rev-vdW-DF2 gives the band of the O-H stretch of OH bonded to Si (one mode per cell) at the reacting site after the step O-HfCl3* + MeNH2 → O-HfCl2(NHMe)* + HCl (earlier: HfCl4 binds at O-H and loses Cl as HCl) on α-cristobalite SiO2(101) slab bearing 4.9 single silanols (≡Si-OH) per square nanometer of surface (1.6 nm² cell) (remark: not checked against measurements; the product may have lower forms) an IR band intensity per simulation cell (electric field along the surface normal) of 5.5 km/mol.

r²SCAN+rVV10 gives the band of the bend of SiH bonded to three Si (8 modes per cell) beside the reacting site before the step SnCl4(g) → SnCl3* + Cl* (at two bonded surface atoms (bare Si and bare Si)) on H-terminated Si(110) (apart from the reaction site) (1.3 nm² cell) (remark: not checked against measurements) an IR band intensity per simulation cell (electric field along the surface normal) of 4.8 km/mol.

GGA-PBEsol gives the band of the O-H stretch of hydrogen-bonded OH bonded to Si (the higher in wavenumber of 2 such; 2 modes per cell) at the reacting site after the step O-H* + Hf(NMe2)4 → O-Hf(NMe2)3* + HNMe2 on β-phase Si3N4 (0001) surface with areal densities of 6.0 OH/nm² and 6.0 NH/nm² (1.5 nm² cell) (remark: not checked against measurements; the product may have lower forms) an IR band intensity per simulation cell (electric field along the surface normal) of 44 km/mol.